Calculations on YCoSi (P4/nmm) with PET-OMat-S (machine-learned potential) yield a Hill shear modulus of 55.87 GPa, a Young's modulus (Voigt–Reuss–Hill average) of 138.8 GPa, a second-order elastic constant C11 of 182.8 GPa, a second-order elastic constant C12 of 49.68 GPa, a second-order elastic constant C13 of 67.21 GPa and a second-order elastic constant C33 of 100.1 GPa.
With SevenNet-0 (machine-learned potential), we obtain for Co2NiGa3 (P-3m1) a Hill shear modulus of 45.25 GPa, a Young's modulus (Voigt–Reuss–Hill average) of 124.9 GPa, a second-order elastic constant C11 of 258.4 GPa, a second-order elastic constant C12 of 140.9 GPa, a second-order elastic constant C13 of 120.8 GPa and a second-order elastic constant C33 of 281.9 GPa.
With MACE-MPA-0 (machine-learned potential), we obtain for SrMoF6 (R-3) a Hill shear modulus of 20.42 GPa, a Young's modulus (Voigt–Reuss–Hill average) of 53.74 GPa, a second-order elastic constant C11 of 75.78 GPa, a second-order elastic constant C12 of 27.83 GPa, a second-order elastic constant C13 of 42.39 GPa and a second-order elastic constant C33 of 61.38 GPa.
Calculations on La2Y2Ge2O (I4/mmm) with MACE-MPA-0 (machine-learned potential) yield a Hill shear modulus of 38.99 GPa, a Young's modulus (Voigt–Reuss–Hill average) of 96.16 GPa, a second-order elastic constant C11 of 130.3 GPa, a second-order elastic constant C12 of 39.80 GPa, a second-order elastic constant C13 of 22.69 GPa and a second-order elastic constant C33 of 113.4 GPa.
With MACE-MPA-0 (machine-learned potential), we obtain for Pt4NiAg (P4/mmm) a Hill shear modulus of 64.89 GPa, a Young's modulus (Voigt–Reuss–Hill average) of 175.6 GPa, a second-order elastic constant C11 of 337.6 GPa, a second-order elastic constant C12 of 110.2 GPa, a second-order elastic constant C13 of 162.6 GPa and a second-order elastic constant C33 of 250.1 GPa.
Calculations on SrAl2S4 (I422) with DFT (LDA) yield a Hill shear modulus of 30.08 GPa, a Young's modulus (Voigt–Reuss–Hill average) of 74.91 GPa, a second-order elastic constant C11 of 79.10 GPa, a second-order elastic constant C12 of 27.04 GPa, a second-order elastic constant C13 of 25.40 GPa and a second-order elastic constant C33 of 138.8 GPa.
With DFT (LDA), we obtain for H3SeBr (R3m) (remark: doubtful: it relaxed to a cell whose proportions differ from the given one's by over 8%) a Hill shear modulus of 9.75 GPa, a Young's modulus (Voigt–Reuss–Hill average) of 25.48 GPa, a second-order elastic constant C11 of 52.38 GPa, a second-order elastic constant C12 of 17.10 GPa, a second-order elastic constant C13 of 16.15 GPa and a second-order elastic constant C33 of 19.66 GPa.
Calculations on Y5Ru4Ga (P4/mmm) with PET-OMAD-S (machine-learned potential) yield a Hill shear modulus of 40.54 GPa, a Young's modulus (Voigt–Reuss–Hill average) of 106.8 GPa, a second-order elastic constant C11 of 173.8 GPa, a second-order elastic constant C12 of 65.89 GPa, a second-order elastic constant C13 of 64.70 GPa and a second-order elastic constant C33 of 143.6 GPa.
With SevenNet-0 (machine-learned potential), we obtain for Cr2FeAl (F-43m) a Hill shear modulus of 23.39 GPa, a Young's modulus (Voigt–Reuss–Hill average) of 66.90 GPa, a second-order elastic constant C11 of 206.5 GPa, a second-order elastic constant C12 of 136.8 GPa, a second-order elastic constant C44 of 17.81 GPa and a Poisson's ratio ν_H in the Hill approximation of 0.430.
With PET-OMat-S (machine-learned potential), we obtain for Hf4Cu4Ge2Si2BiSb3 (Fmm2) a Hill shear modulus of 36.72 GPa, a Young's modulus (Voigt–Reuss–Hill average) of 97.97 GPa, a max. Γ phonon freq. (computed cell) of 281.9 1/cm, a mixing energy relative to Hf2Cu2GeSiSb2 and Hf2Cu2GeSiBi2 in the P-4m2 structure of 2.016 meV per atom, a Poisson's ratio ν_H in the Hill approximation of 0.334 and a longitudinal sound velocity v_l (polycrystalline) of 3.903 km/s.
Calculations on Ca4Ag2Ga (R-3m) with MACE-MPA-0 (machine-learned potential) yield a Hill shear modulus of 15.97 GPa, a Young's modulus (Voigt–Reuss–Hill average) of 40.15 GPa, a second-order elastic constant C11 of 50.58 GPa, a second-order elastic constant C12 of 20.52 GPa, a second-order elastic constant C13 of 15.51 GPa and a second-order elastic constant C33 of 44.68 GPa.
Calculations on MgCdZnS3 (Cm) with SevenNet-0 (machine-learned potential) yield a Hill shear modulus of 21.47 GPa, a Young's modulus (Voigt–Reuss–Hill average) of 57.30 GPa and a Poisson's ratio ν_H in the Hill approximation of 0.334.
Calculations on K2AgAuS2 (C2/m) with PET-OMat-S+D3(BJ) (machine-learned potential) yield a Hill shear modulus of 10.67 GPa, a Young's modulus (Voigt–Reuss–Hill average) of 27.51 GPa, a Poisson's ratio ν_H in the Hill approximation of 0.290, a longitudinal sound velocity v_l (polycrystalline) of 2.744 km/s, a transverse elastic wave velocity in the polycrystal of 1.493 km/s and a Debye temperature Θ_D from the average sound velocity of 167.7 K.
With PET-MAD-S 1.6 (machine-learned potential), we obtain for Pd6Zn2B (Fm-3m) a Hill shear modulus of 57.87 GPa, a Young's modulus (Voigt–Reuss–Hill average) of 153.7 GPa, a second-order elastic constant C11 of 216.1 GPa, a second-order elastic constant C12 of 115.8 GPa, a second-order elastic constant C44 of 63.67 GPa and a Poisson's ratio ν_H in the Hill approximation of 0.328.
With MACE-MPA-0 (machine-learned potential), we obtain for ZrNbMn4 (P-3m1) a Hill shear modulus of 40.26 GPa, a Young's modulus (Voigt–Reuss–Hill average) of 111.6 GPa, a second-order elastic constant C11 of 223.0 GPa, a second-order elastic constant C12 of 148.1 GPa, a second-order elastic constant C13 of 124.7 GPa and a second-order elastic constant C33 of 235.9 GPa.
Calculations on Hf2SnS6 (P-31m) with rVV10 yield a Hill shear modulus of 20.57 GPa, a Young's modulus (Voigt–Reuss–Hill average) of 52.00 GPa, a second-order elastic constant C11 of 117.9 GPa, a second-order elastic constant C12 of 33.24 GPa and a second-order elastic constant C13 of 12.16 GPa.